Computed values

- V2O3F (Amm2), at 600 K: r²SCAN+U a-axis lattice thermal conductivity of a single 100 nm grain 9.4 W m⁻¹ K⁻¹, κ$_{L}$ ∥ b (within one 100 nm grain) 6.4 W m⁻¹ K⁻¹, lattice thermal conductivity κ$_{L}$ of an individual 100 nm crystallite along the c axis 3.5 W m⁻¹ K⁻¹